Simulation summary

## LiLa2IrO6 (P21/c)
r2SCAN results
density: 7.72 g cm⁻³
E_coh: 5.94 eV per atom

## Ti2TcGa (P4/mmm)
the RPA on formation and cohesion (on PBEsol's orbitals) results
remark: from hcp Ti
compound formation energy from RPA total energies: -0.57 eV per atom

## nickel(II) metavanadate (NiV₂O₆) (P1̄)
r2SCAN+U results
magnetic moment per atom: 0.00 Bohr magnetons per atom

## cesium technetium hydride CsTcH₈ (Cc), compare: mixture
RPBE results
electronic band gap from the Hammer–Hansen–Nørskov (RPBE) functional: 3.64 eV

## thorium carbide Th₃C (P3̄m1)
r2SCAN results
ΔHf: -0.20 eV per atom

## millerite (nickel monosulfide) (R3m)
r2SCAN results
largest site-resolved magnetic moment: 0.57 μB
magnetic polarization J: 0.00 T
Fermi-level spin polarization magnitude: 0.0 %
energy advantage of parallel spin alignment over the best alternative arrangement: -5 meV per magnetic atom
experiment: NiS (NiAs type, P63/mmc): ordered moment = 1.7 μB (for Ni, low-temperature phase, approximate)

## titanium niobium iron carbide Ti₂NbFe₃C (I4₁/amd)
r2SCAN results
magnetic moment per atom: 0.74 Bohr magnetons per atom

## NaLu₂TaO₄F₄ (I4̄2m)
HSE06 results
computed min. direct gap: 7.21 eV

## Y₂SiIBr (P3m1), gap: HSE06, wavelength: 1310, thickness: 500
r2SCAN+rVV10 with independent particles and HSE06's gap, at 1310 nm results
refractive index at 1310 nm: 4.92
Δn(1310 nm): 2.876

## sodium nickel fluoride NaNiF₄ (Cmc2₁)
r2SCAN+U results
density: 3.67 g cm⁻³
energy relative to competing phases: 51 meV per atom

## NaSbSe₂ (P2/c)
r2SCAN+rVV10 results
ΔHf: -0.75 eV per atom

## rubidium iridium fluoride Rb₂IrF₆ (P3̄m1)
r2SCAN results
ΔHf: -2.44 eV per atom

## strontium chromium technetium oxide Sr₂CrTcO₆ (I4/m)
r2SCAN+U results
cell volume per atom: 11.8 Å³ per atom

## manganese gallium fluoride MnGaF₃ (Cmcm)
r2SCAN+U results
largest site-resolved magnetic moment: 4.26 μB
magnetic polarization J: 0.00 T
energy advantage of parallel spin alignment over the best alternative arrangement: -6 meV per magnetic atom

## BaAlSiH (P3m1)
derived from diffusion Monte Carlo on cohesion (with LDA's fixed nodes, against r2SCAN+rVV10) results
decrease in E_coh on going to DMC: 0.25 eV per atom

## barium nickel carbide Ba₄Ni₃C₁₈ (P3̄m1)
r2SCAN+rVV10 results
ΔHf: -0.12 eV per atom

## intermetallic GdAg₂ (I4/mmm)
r2SCAN+rVV10 results
density: 9.68 g cm⁻³
energy relative to competing phases: -25 meV per atom
E_coh: 3.79 eV per atom
density of states at the Fermi level: 0.36 per eV per atom

## LiMgBN₂ (R3m)
r2SCAN results
ΔHf: -1.06 eV per atom

## IrSi₃P₃ (Cmc2₁)
r2SCAN results
density: 5.21 g cm⁻³
E_coh: 4.97 eV per atom

## potassium nickel sulfide K₂NiS₂ (Immm)
r2SCAN+rVV10 results
cell volume per atom: 22.2 Å³ per atom

## lithium ruthenium oxide LiRu₂O₄ (Fd3̄m)
r2SCAN results
density: 6.12 g cm⁻³
energy relative to competing phases: 39 meV per atom
E_coh: 4.98 eV per atom

## manganese tin telluride Mn₄SnTe₂ (P4/nmm)
r2SCAN+rVV10 results
density: 5.48 g cm⁻³
energy relative to competing phases: 69 meV per atom
E_coh: 3.47 eV per atom

## Zr3Os5Be (P-62m)
r2SCAN results
density: 14.19 g cm⁻³
energy relative to competing phases: 256 meV per atom
E_coh: 7.06 eV per atom
density of states at the Fermi level: 0.74 per eV per atom

## titanium tantalum chromium boride TiTaCrB₆ (P6̄m2)
r2SCAN results
magnetic moment per atom: 0.25 Bohr magnetons per atom

## Pd2Se3S (P-3m1)
r2SCAN+rVV10 results
ΔHf: -0.30 eV per atom

## sodium scandium vanadium selenide NaSc₂VSe₄ (P2/m)
r2SCAN+rVV10 results
ΔHf: -1.59 eV per atom

## gamma-CuBe
r2SCAN results
incompressibility: 156 GPa

## cesium rubidium palladium chloride CsRbPd₂Cl₆ (Fm3̄m)
r2SCAN+rVV10 results
ΔHf: -1.41 eV per atom

## intermetallic GdRhBi (Pnma)
r2SCAN results
largest site-resolved magnetic moment: 7.09 μB
magnetic polarization J: 0.00 T
Fermi-level spin polarization magnitude: 0.0 %
energy advantage of parallel spin alignment over the best alternative arrangement: -6 meV per magnetic atom

## iron aluminum oxide FeAl₃O₆ (R3̄)
r2SCAN+U results
density: 4.32 g cm⁻³
energy relative to competing phases: 28 meV per atom

## Ba2Hg2O3I2 (P-1)
LDA results
ΔHf: -1.62 eV per atom

## RbCaBr3 (Pm-3m)
r2SCAN+rVV10 results
density: 3.40 g cm⁻³
energy relative to competing phases: 40 meV per atom
E_coh: 3.68 eV per atom